Calculated properties

2H-aluminum nitride, carbon-zinc pair (C_N–Zn_Al), charge -1, spin 1/2, about C3v symmetry, nucleus: N with 3 Al at 1.85 to 1.86 Å and 1 Zn at 2.00 Å, 3.3 Å from the atom with the most spin, mean of 3 alike; HSE06 hybrid DFT; ¹⁴N isotropic hyperfine coupling constant 4.72 MHz; dipolar hyperfine coupling T of ¹⁴N (A∥ = A_iso + 2T) 2.30 MHz; ¹⁴N nuclear quadrupole coupling constant 0.59 MHz; η 0.57; net unpaired spin inside the atomic Voronoi polyhedron 0.042 electrons; integrated s spin density inside the atomic PAW sphere 0.002 electrons